ZnAuCu14 [Amm2, No. 38]
functional: r2SCAN
minimum Cu–Cu interatomic distance: 2.50 Å
shortest Cu–Zn bond length: 2.56 Å
shortest Cu–Au bond length: 2.57 Å

Sc5Ni2Cu [I4/mcm]
functional: r2SCAN
cell volume per atom: 18.5 A^3/atom

IrNbSi [Pnma, No. 62]
functional: r2SCAN
interband part of Im ε(ω) at a photon energy of 0.5 eV: 34
interband part of Im ε(ω) at a photon energy of 0.75 eV: 30
interband part of Im ε(ω) at a photon energy of 1 eV: 29
interband part of Im ε(ω) at a photon energy of 1.25 eV: 26
interband part of Im ε(ω) at a photon energy of 1.5 eV: 30
interband part of Im ε(ω) at a photon energy of 2 eV: 27

Ga4Pd2CoLa [R-3m, No. 166]
functional: r2SCAN
density of states at the Fermi energy: 0.41 per eV per atom

AuCoNa2O4 [Amm2, No. 38]
functional: r²SCAN+U
electron density-of-states effective mass: 2.2 m_e
conduction-band effective DOS at 300 K: 8.3e+19 per cm³
energy separation to the next conduction band of the same spin: 0.14 eV
effective mass of a hole (m*h): 5.1 m_e
valence band DOS mass: 6.4 m_e
valence-band effective DOS at 300 K: 4.1e+20 per cm³

Ga2MoNb2 [P4/mbm, No. 127]
functional: r2SCAN
average Bader volume of Nb: 15.2 Å^3
average Bader volume of Mo: 18.8 Å^3
average Bader volume of Ga: 15.8 Å^3

sudovikovite (PtSe2)
functional: r²SCAN+rVV10
Vzz at the Se nucleus: -7.29 ×10²¹ V/m²
EFG asymmetry parameter η at the Se site: 0.00

FeK5O4 [Pbca, No. 61]
functional: r²SCAN+U
conduction-band effective mass along a: 0.51 m_e
c-axis electron effective mass: 0.55 m_e
electron effective mass along the b axis: 0.56 m_e

W2CuTbO8 [P-1, No. 2]
functional: HSE06
remark: 4f levels left out
calculated band gap: 2.76 eV

SrPt6B2 [P6/mmm]
functional: r2SCAN
Sr 4d partial density of states at the Fermi level per eV per Sr atom: 0.068
Pt 5d partial density of states at the Fermi level per eV per Pt atom: 0.29
B 2p partial density of states at the Fermi level per eV per B atom: 0.13

C8H12CuN6O4 [P-1, No. 2]
functional: r²SCAN+rVV10
distance to the convex hull: 384 meV atom⁻¹
cohesive energy of the solid: 4.46 eV per atom
density: 1.81 g/cm3

Zr6Sb2P [P-62m, No. 189]
functional: r2SCAN
plasma energy ħω_p: 2.36 eV
square root of the mean-square Fermi velocity: 2.27 ×10⁵ m/s
bulk resistivity × electron mean free path: 23.2 ×10⁻¹⁶ Ω m²
lowest free-carrier plasma energy: 2.26 eV
ħω_p (max): 2.55 eV
best-axis ρλ: 19.0 ×10⁻¹⁶ Ω m²

CrTlLi2F8 [Cmmm, No. 65]
functional: HSE06
calculated min. direct gap: 3.66 eV
calculated band gap including spin-orbit coupling: 3.47 eV

C16H12N2 [P21/c]
functional: r²SCAN+rVV10
mh* along a: 2.9 m_e

YLa2 [P-3m1, No. 164]
functional: r2SCAN
remark: metallic, and in good metals electrons carry most of the heat
Pugh's ductility index (B/G): 1.41
speed of longitudinal sound waves: 3.06 km/s
transverse sound velocity: 1.85 km/s
average sound velocity: 2.04 km/s
θD: 183 K
amorphous limit of the lattice thermal conductivity: 0.34 W/m·K

C24H14 [P21/c, No. 14]
functional: r²SCAN+rVV10
average Bader volume of C: 10.6 Å^3
average Bader volume of H: 6.4 Å^3

ordered In0.5Ga0.5 [C2/m, No. 12]
functional: r2SCAN
In 5s partial density of states at the Fermi level per eV per In atom: 0.093
In 5p partial density of states at the Fermi level per eV per In atom: 0.31
Ga 4s partial density of states at the Fermi level per eV per Ga atom: 0.082
Ga 4p partial density of states at the Fermi level per eV per Ga atom: 0.30

Rb2KNpSe4 [P2/m]
functional: r²SCAN+rVV10
ΔE to next VB (same spin): 0.02 eV

VPb2RbCl8 [P2/m, No. 10]
functional: r²SCAN+U+rVV10
ΔE to next VB (same spin): 0.01 eV

Sc7NBr12 [R-3, No. 148]
functional: r²SCAN+rVV10
elastic stiffness constant C11: 62.4 GPa
elastic stiffness constant C12: 16.2 GPa
elastic stiffness constant C13: 15.8 GPa
elastic stiffness constant C33: 68.2 GPa
elastic stiffness constant C44: 23.5 GPa
elastic stiffness constant C14: -0.2 GPa

Bi2YO4F [P4/mmm, No. 123]
functional: r²SCAN with spin–orbit coupling
valence-band spin splitting Δv: 0.00 meV
valence-band spin-splitting coefficient α: 0.00 eV Å
energy separation of the spin-split conduction bands: 0.00 meV
coefficient α of the linear-in-k spin splitting in the conduction band: 0.00 eV Å

Na4CaGe2Se6 [C2]
functional: r²SCAN+rVV10
Vzz at the Ca nucleus: -0.56 ×10²¹ V/m²
EFG asymmetry parameter η at the Ca site: 0.63
Ca quadrupolar coupling constant CQ (absolute value): 0.556 MHz
position of the highest-frequency peak in the calcium NQR spectrum: 0.114 MHz
Vzz at the Ge nucleus: -5.37 ×10²¹ V/m²
EFG asymmetry parameter η at the Ge site: 0.16

Mn4Se2S3 [C2/m, No. 12]
functional: r2SCAN
Vzz at the Se nucleus: -4.68 ×10²¹ V/m²
EFG asymmetry parameter η at the Se site: 0.22

GaCo5Y5 [Cmcm, No. 63]
functional: r2SCAN
Y 4d partial density of states at the Fermi level per eV per Y atom: 0.53
Co 3d partial density of states at the Fermi level per eV per Co atom: 0.49
Ga 4s partial density of states at the Fermi level per eV per Ga atom: 0.017
Ga 4p partial density of states at the Fermi level per eV per Ga atom: 0.48

CuMgPuSe3 [P21/m]
functional: r2SCAN
saturation magnetisation μ_0M_s: 0.44 T

AlGa2Mg8 [Immm, No. 71]
functional: r2SCAN
interband part of Im ε(ω) at a photon energy of 3 eV: 9.0
interband part of Im ε(ω) at a photon energy of 5 eV: 1.4

Ir4RaS8 [C2/m, No. 12]
functional: r2SCAN
Vzz at the Ra nucleus: 44.0 ×10²¹ V/m²
EFG asymmetry parameter η at the Ra site: 0.97

Li3Mg2NbO6 [Fddd]
functional: r2SCAN
Vzz at the Mg nucleus: 0.04 ×10²¹ V/m²
EFG asymmetry parameter η at the Mg site: 0.76
Mg quadrupolar coupling constant CQ (absolute value): 0.192 MHz
position of the highest-frequency peak in the magnesium NQR spectrum: 0.053 MHz
Vzz at the Nb nucleus: -1.14 ×10²¹ V/m²
EFG asymmetry parameter η at the Nb site: 0.67

Sc8CSe3S3 [R-3m, No. 166]
functional: r2SCAN
Sc 3d partial density of states at the Fermi level per eV per Sc atom: 0.85
C 2p partial density of states at the Fermi level per eV per C atom: 0.030
Se 4p partial density of states at the Fermi level per eV per Se atom: 0.066
S 3p partial density of states at the Fermi level per eV per S atom: 0.049

Bi2Pt2Pd7 [Imm2, No. 44]
functional: r2SCAN
reflectance (λ = 450 nm): 61 %
reflectance (λ = 550 nm): 64 %
reflectance (λ = 633 nm): 66 %
reflectance (λ = 650 nm): 67 %

Au2MnBr6 [C2/c, No. 15]
functional: r²SCAN+U+rVV10
net magnetic moment μ: 0.45 μ_B/atom

RbHfTiN3 [Cmcm]
functional: r2SCAN
Vzz at the Rb nucleus: 12.4 ×10²¹ V/m²
EFG asymmetry parameter η at the Rb site: 0.01
Rb quadrupolar coupling constant CQ (absolute value): 40.1 MHz
position of the highest-frequency peak in the rubidium NQR spectrum: 20.0 MHz
Vzz at the Hf nucleus: 10.9 ×10²¹ V/m²
EFG asymmetry parameter η at the Hf site: 0.14